With LDA (VWN), we obtain for ordered Sc<sub>0.75</sub>In<sub>0.25</sub>N in C2/m, no. 12 ((001) biaxial strain, ε = +1%) a calculated band gap of 0.89 eV.
Calculations on Bi<sub>2</sub>RuAlO<sub>6</sub> in Pmm2, no. 25 (using the Bi<sub>2</sub>RuFeO<sub>6</sub> cell parameters) with r²SCAN yield a density of states within about 0.2 eV of the Fermi level of 0.321 states/eV per atom, a spin polarisation near the Fermi level of -66.79 % and a largest spin moment on one atom of 0.293 μB.
With GGA-PBEsol, we obtain for trigonal Li<sub>2</sub>ZrF<sub>6</sub> (+1% biaxial strain parallel to (0001), zero out-of-plane strain) an energy relative to the unstrained cell of 0.812 meV/atom and a mean in-plane stress, positive in tension of 1.192 GPa.
With PBE+D3, we obtain for a 2D sheet of BiSbTe<sub>3</sub> (under an in-plane biaxial strain of +1.5%) a lowest optical phonon at the zone centre (negative if imaginary) of 43.35 cm⁻¹.
Calculations on NaAgIn<sub>2</sub>S<sub>4</sub> in C2/m, no. 12 (at a pressure of 3 GPa) with PET-MAD-S 1.6+D3(BJ) (machine-learned potential) yield a volume of 19.4 Å³ per atom.
With PET-OMat-S (machine-learned potential), we obtain for ScAl<sub>5</sub>N<sub>6</sub> in P3m1, no. 156 a lowest optical phonon at the zone centre (negative if imaginary) of 90.13 cm⁻¹.
Calculations on Cu<sub>2</sub>TaCo<sub>3</sub> in Cm, no. 8 with r²SCAN yield a density of states within about 0.4 eV of the Fermi level of 0.779 states/eV per atom, a spin polarisation near the Fermi level of -29.15 % and a largest spin moment on one atom of 1.627 μB.
With r²SCAN, we obtain for ordered Sc<sub>0.75</sub>Ga<sub>0.25</sub>N in Pmmm, no. 47 a calculated band gap of 0.90 eV.